formula, system, method, quadrupole coupling eQVzz/h of ²⁷Al [MHz], net spin on the atom (in its Voronoi cell) [electrons]
2H-AlN, "Zr_Al-Zr_Al, charge +1, spin 1/2, about Cs symmetry, nucleus: Al with 4 N at 1.86 to 1.90 Å, 3.15 Å from the atom with the most spin, mean of 2 alike", DD-PBE0 on HSE06 geometries, -3.89, 0.004
corundum (Al₂O₃), "point defect Pt_Al, charge -1, spin 1, about C3 symmetry, nucleus: Al with 6 O at 1.81 to 1.99 Å, 3.59 Å from the atom with the most spin, mean of 3 alike", r²SCAN on HSE06 geometries, -4.36, 0.002